Within MACE-MPA-0 (machine-learned potential), InAl3Zn4N4O4 [P1, triclinic] is found to have a shear modulus (Hill average) of 66.96 GPa, a Young's modulus (Hill average) of 174.1 GPa, a highest zone-centre vibration of the computed cell of 729.1 cm⁻¹, an energy of mixing from ZnAlNO and ZnInNO in the Pca21 structure of 14.91 meV/atom, a Poisson's ratio (Hill average) of 0.300 and a longitudinal speed of sound in a polycrystal of 6.864 km/s.

Within r2SCAN, Co6Rh [I4/mmm, tetragonal] is found to have a density of states within about 0.4 eV of the Fermi level of 0.821 states/eV per atom, a spin polarisation near the Fermi level of -62.36 % and a largest spin moment on one atom of 1.950 μB.

Ag2RhZr [I4/mmm, tetragonal] was studied in SevenNet-0 (machine-learned potential), where its lowest optical phonon at the zone centre (negative if imaginary) equals 80.81 cm⁻¹.

A neutral zinc vacancy in ZnAuZr2 [P4/mmm, tetragonal] (pure-element reservoirs, 32-atom supercell) was studied in r2SCAN+SOC (remark: doubtful: it includes the strain energy of another functional's geometry), where its formation energy equals 2.06 eV.

the MoVNb2(1 1 0) surface [F-43m, cubic] (6.7 Å thick) was studied in HSE06, where its density of states within about 0.2 eV of the Fermi level equals 0.882 states/eV per atom.

the Sn2Pb2S3Te(1 0 0) surface [P-1, triclinic] (13.8 Å thick) was studied in r2SCAN (remark: doubtful: the cells may differ in a second way, such as a distortion that only some of them made, so their differences needn't come from the stated change), where its electron affinity equals 4.07 eV.

A neutral gallium-on-aluminum antisite defect (10-fold site) in Al5Ga2Ca2 [P4/mmm, tetragonal] (supercell of 36 atoms) was studied in LDA, where its density of states within about 0.4 eV of the Fermi level equals 0.318 states/eV per atom.

Within PBEsol, a neutral manganese vacancy in MnRbSe2 [I-4m2, tetragonal] (supercell of 36 atoms) is found to have a density of states within about 0.4 eV of the Fermi level of 0.449 states/eV per atom, a spin polarisation near the Fermi level of 84.46 %, a net spin moment of the cell of 29 μB and a largest spin moment on one atom of 3.848 μB.